Crystal, Symmetry, System, Method, Calculated band gap [eV]
Y2Cu3AlGa, Cm, -, HSE, 0.00
VMo3, -, "(010) film, about 9 Å thick ({110} on the underlying cubic axes)", HSE, 0.00
Rh2ZnSn4, R-3m, -, HSE, 0.00
(001) Na2Cu2ZrS4 surface, C2/m, slab thickness = 6.5 Å, GGA-PBEsol, 0.00
KAuTe2, P4/mbm, -, SCAN+rVV10, 0.97
Mg2C3 (dimagnesium tricarbide), C2/m, "(100) surface plane, slab thickness = 9.3 Å", N12-SX, 1.70
HgZn2SSe2, I-4m2, -, HSE, 1.39
Na3Sr3Sb2Bi, -, "(10-10) film, about 14 Å thick (on the ordered crystal's own axes)", HISS, 1.01
Sc4S, R-3m, "(10-11) surface, 11.7 Å film", HSE, 0.00
YRu4P2, P4_2/mnm, -, r²SCAN, 0.00
(100) HfTi2Ga2 surface, P4/mbm, slab thickness = 10.8 Å, HSE, 0.00
CoPt4Pd, P4/mmm, -, PBEsol+DMFT, 0.00
(010) MgZn6Ga2 surface, Immm, slab thickness = 11.1 Å, r²SCAN, 0.00
In5GaAs2Sb4, Cm, -, N12, 0.00
Ni5Si, -, "(010) surface slab, ≈11 Å thick, Ni → Pt substitution at the outermost Ni sites", HSE, 0.00
(100) RbMgBi surface, P4/nmm, slab thickness = 12.4 Å, DFT-LDA, 0.26